Computed values

tetragonal Al3AsSb2 (I-4m2), -3.6% (001) biaxial strain
functional: DD-RSH-CAM
calculated minimum direct band gap: 1.525 eV

orthorhombic titanium iridium silicide (Ti2IrSi2) (Immm)
functional: HSEsol
calculated E_gap: 0.00 eV

rhombohedral EuOCl (R-3m)
functional: HSE06 hybrid DFT
net spin moment: 2.00 μB/atom

orthorhombic Au3TaSe2Te2 (Cmm2)
functional: r2SCAN meta-GGA
bulk elastic modulus: 32 GPa

triclinic RbAsCl3F (P1), -3% (001) biaxial strain
functional: DFT (PBEsol)
remark: doubtful
cell volume per atom: 29.1 Å³ per atom

monoclinic cesium titanium oxide (Cs2Ti2O5) (C2/m)
functional: SevenNet-0 (machine-learned potential)
modulus of rigidity (Hill average): 23.97 GPa
Hill-averaged Young's modulus: 61.63 GPa
Poisson's ratio ν_H in the Hill approximation: 0.285
polycrystalline longitudinal sound velocity: 4.288 km/s
aggregate shear-wave velocity V_S: 2.350 km/s
θ_D^el: 293.5 K

tetragonal copper zinc iodide (Cu2ZnI4) (P-42m)
functional: DFT (PBEsol)
reciprocal of the direction-averaged inverse hole effective mass: 0.537 m_0
modulus of rigidity (Hill average): 13.73 GPa
Hill-averaged Young's modulus: 35.39 GPa
C11: 39.29 GPa
C12: 21.54 GPa

orthorhombic Si4GeSn3 (Pmm2), pressurized to 0.5 GPa
functional: r2SCAN meta-GGA
remark: without LO-TO splitting
top zone-centre optical mode: 434 cm^-1